First-principles data

1. Co12W2TaTi (Amm2, No. 38), Hf at the W position (site 1 of 2), 1 of 4 replaced: SOGGA11 (remark: doubtful: it includes the strain energy of another functional's geometry) ΔE_sub -0.69 eV
2. Sc3S4 (P-1, No. 2), Br at the S position (5-fold site), 1 of 16 replaced: r2SCAN meta-GGA ΔE_sub 1.39 eV
3. 1T-NbS2, Sb at the Nb position, 1 of 9 replaced: r2SCAN meta-GGA (remark: doubtful: it includes the strain energy of another functional's geometry) ΔE_sub 2.87 eV
4. AuMg3 (P6_3cm, No. 185), Cu at the Au position, 1 of 6 replaced: TM (remark: doubtful: it includes the strain energy of another functional's geometry) ΔE_sub 1.31 eV
5. fergusonite TaLuO4 (C2/c, No. 15), Mn at the Lu position, 1 of 4 replaced: BLYP (remark: doubtful: it includes the strain energy of another functional's geometry) ΔE_sub 6.40 eV
6. delta′-Ti2N (I41/amd), Sr substituting for Ti, 1 in 20: SevenNet-0 (machine-learned potential) ΔE_sub 3.57 eV
7. reidite (ZrSiO4) (I4_1/a, No. 88), H at the O position, 1 of 16 replaced: MACE-MPA-0 (machine-learned potential) ΔE_sub 3.97 eV
8. Al3InN4 (Cmmm, No. 65), Cd at the In position, 1 of 4 replaced: DFT (PBEsol) ΔE_sub 1.85 eV
9. Nb2FeBa3O9 (P-3m1, No. 164), Ti at the Nb position, 1 of 6 replaced: DFT (PBEsol) ΔE_sub -0.84 eV
10. Pt4S4Se3Te (P3m1), Ga substituting for Pt (next to 6 Se), 1 in 12: rVV10 ΔE_sub -0.28 eV
11. Mn2CoAl (F-43m), Ag substituting for Mn (next to 4 Co and 4 Mn), 1 in 16: DFT (PBEsol) (remark: doubtful) ΔE_sub 2.31 eV
12. PtPdCaGe2 (I-4m2, No. 119), Ni at the Pd position, 1 of 5 replaced: SevenNet-0 (machine-learned potential) ΔE_sub 0.27 eV
13. GaY2Te (C2/c, No. 15), Si at the Ga position, 1 of 10 replaced: DFT (PBEsol) ΔE_sub -0.46 eV
14. orthorhombic MnLaO3, Ni at the Mn position, 1 of 8 replaced: r²SCAN+rVV10 ΔE_sub 1.78 eV
15. Pd3Pt2 (I4/mmm, No. 139), Li at the Pd position (next to 8 Pd and 4 Pt), 1 of 15 replaced: SevenNet-l3i5 (machine-learned potential) ΔE_sub -1.31 eV
16. WAs2 (C2/m, No. 12), Sc at the W position, 1 of 12 replaced: DFT (PBEsol) ΔE_sub -2.12 eV
17. RuNiCu (P3m1), Ag substituting for Ru, 1 in 9: DFT (PBEsol) (remark: doubtful) ΔE_sub 0.59 eV
18. Sr2CuZn7 (C222), Ni substituting for Zn (site 4 of 5), 1 in 21: BEEF-vdW (remark: doubtful: it includes the strain energy of another functional's geometry) ΔE_sub 0.10 eV
19. chalcopyrite SnZnSb2, Cd at the Sn position, 1 of 8 replaced: HSE06 hybrid DFT (remark: doubtful: it includes the strain energy of another functional's geometry) ΔE_sub 0.89 eV
20. Ge4STe3 (Cm, No. 8), Sb at the Te position (site 1 of 4), 1 of 12 replaced: DFT (PBEsol) ΔE_sub 0.67 eV
21. HgCd2MgS4 (Pm, No. 6), Ag at the Mg position, 1 of 4 replaced: SevenNet-l3i5+D3(BJ) (machine-learned potential) ΔE_sub 2.98 eV
22. Ba2CoAgN (P4/mmm), Cl substituting for N, 1 in 6: BEEF-vdW (remark: doubtful: it includes the strain energy of another functional's geometry) ΔE_sub -0.92 eV
23. V3Co (Pm-3n), Zn substituting for V, 1 in 24: r2SCAN meta-GGA ΔE_sub 0.81 eV
24. AlTi (P3m1, No. 156), Hf at the Ti position (site 1 of 5), 1 of 20 replaced: rev-vdW-DF2 (remark: doubtful: it includes the strain energy of another functional's geometry) ΔE_sub 0.05 eV
25. RuMoTaTi (F-43m, No. 216), Hf at the Mo position, 1 of 8 replaced: rMS-RPBEl (remark: doubtful: it includes the strain energy of another functional's geometry) ΔE_sub 0.87 eV
26. D022 Al3V, Sc at the Al position (site 1 of 2), 1 of 27 replaced: DFT (PBEsol) ΔE_sub 0.44 eV
27. fluorite-type In2Pt, Co at the Pt position, 1 of 8 replaced: TM (remark: doubtful: it includes the strain energy of another functional's geometry) ΔE_sub 1.69 eV
28. Al3Cu2Sr (Cmcm, No. 63), Sn at the Al position (7-fold site), 1 of 12 replaced: r²SCAN+SOC (remark: doubtful: it includes the strain energy of another functional's geometry) ΔE_sub 0.29 eV
29. Al4Ga2PdLa (P4/mmm, No. 123), Cu at the Pd position, 1 of 4 replaced: DFT-LDA (remark: doubtful: it includes the strain energy of another functional's geometry) ΔE_sub 1.74 eV
30. SrYIr4 (F-43m), Na substituting for Sr, 1 in 4: SevenNet-l3i5 (machine-learned potential) ΔE_sub 0.70 eV
31. Zn4KP3 (R-3m, No. 166), Se at the P position (6-fold site), 1 of 12 replaced: r2SCAN meta-GGA ΔE_sub -0.04 eV
32. Hg2K2SO3Cl4 (P2_1/m, No. 11), In at the Hg position (next to 2 Cl), 1 of 4 replaced: r2SCAN meta-GGA ΔE_sub -0.53 eV